Computed values

GGA-PBEsol run on Ca2Pt4ZnSn3 [C222], Cd substituting for Sn (4-fold site), 1 in 9 finished: density of electronic states g(E) within roughly 0.4 eV on either side of the Fermi level = 0.469 states/eV per atom
vdW-DF-cx run on Ca2Pt3CuAs4 [P-4m2], neutral As vacancy defect (site 3 of 3), 30-site supercell finished: density of electronic states g(E) within roughly 0.4 eV on either side of the Fermi level = 0.435 states/eV per atom
r²SCAN run on Hf5Si3 [P63/mcm], Fe substituting for Si, 5.56% Fe finished: density of electronic states g(E) within roughly 0.4 eV on either side of the Fermi level = 0.497 states/eV per atom, spin polarization near the Fermi level = -1.98 %, net spin magnetization integrated over the cell = 2.388 μB, largest local magnetic moment (spin contribution) = 2.496 μB
HISS run on BaPd2Bi3 [R-3m], neutral interstitial Bi, 24-site supercell finished: density of electronic states g(E) within roughly 0.4 eV on either side of the Fermi level = 0.249 states/eV per atom
r²SCAN run on Ca5Ge3 [I4/mcm], neutral Ca vacancy defect (4-fold site), 32-site supercell (remark: doubtful: the average over energy may be far from the value at the Fermi level itself, and can even change the other way) finished: density of electronic states g(E) within roughly 0.4 eV on either side of the Fermi level = 0.536 states/eV per atom
GGA-PBEsol run on RuRhPt2Al4 [P4mm], neutral Al vacancy (next to 8 Pt), 32-atom cell finished: density of electronic states g(E) within roughly 0.4 eV on either side of the Fermi level = 0.300 states/eV per atom
optPBE-vdW run on SrAgIn2 [Cmcm], neutral In vacancy defect, 32-site supercell finished: density of electronic states g(E) within roughly 0.4 eV on either side of the Fermi level = 0.437 states/eV per atom
LDA run on TiAu8 [I4/mmm] finished: density of electronic states g(E) within roughly 0.4 eV on either side of the Fermi level = 0.697 states/eV per atom
r2SCAN+SOC run on Sr3CaMgIn3 [R3m] finished: density of electronic states g(E) within roughly 0.4 eV on either side of the Fermi level = 0.550 states/eV per atom
GGA-PBEsol run on Ge10Si5C [Pm], Al substituting for Ge (site 3 of 10), 1 in 20 finished: density of electronic states g(E) within roughly 0.4 eV on either side of the Fermi level = 0.132 states/eV per atom
AM05 run on NiGe2 [Fm-3m], neutral Ge on the Ni site, 24-site supercell finished: density of electronic states g(E) within roughly 0.4 eV on either side of the Fermi level = 0.389 states/eV per atom
LDA run on NbSe2 [Cmcm] finished: density of electronic states g(E) within roughly 0.4 eV on either side of the Fermi level = 0.768 states/eV per atom
GGA-PBEsol run on BaPt4Al6 [P-6m2] finished: density of electronic states g(E) within roughly 0.4 eV on either side of the Fermi level = 0.372 states/eV per atom
rVV10 run on Hf2NbSe3Te3 [P1] finished: density of electronic states g(E) within roughly 0.4 eV on either side of the Fermi level = 0.472 states/eV per atom
GGA-PBEsol run on Ta3Au2 [I4/mmm] (remark: doubtful: it relaxed to a cell whose proportions differ from the given one's by over 8%) finished: density of electronic states g(E) within roughly 0.4 eV on either side of the Fermi level = 0.592 states/eV per atom, G_VRH = 76.54 GPa, Young's modulus (Voigt–Reuss–Hill average) = 205.4 GPa, elastic stiffness constant C11 = 273.6 GPa, elastic stiffness constant C12 = 211.1 GPa, elastic stiffness constant C13 = 166.0 GPa
r²SCAN run on Ta3Ti2VC6 [P-1], neutral N interstitial, 24-site supercell finished: density of electronic states g(E) within roughly 0.4 eV on either side of the Fermi level = 0.331 states/eV per atom